Computed values

HSE predicts that InAl3Sb4 (Pmc21) has a calculated band gap of 1.32 eV.